DFT results

GaN(0001), with three F for every four top Ga atoms, recoil ejection of Ga from the surface, kick along the outward normal to the Ga atom, which has 3 Ga-N and 2 Ga-F bonds to the surface and lies 1.78 Å below the highest atom, 1.05 nm² cell at 0 K, one trajectory after a recoil of 15.05 eV
functional: r2SCAN molecular dynamics
spin moment inside the atomic spheres of the gallium at 8.36 fs: 0.00 μB
spin moment inside the atomic spheres of the gallium at 17.52 fs: 0.00 μB
spin moment inside the atomic spheres of the gallium at 26.14 fs: 0.32 μB
spin moment inside the atomic spheres of the gallium at 37.35 fs: 0.32 μB
spin moment inside the atomic spheres of the gallium at 49.13 fs: 0.07 μB
spin moment inside the atomic spheres of the gallium at 59.23 fs: 0.00 μB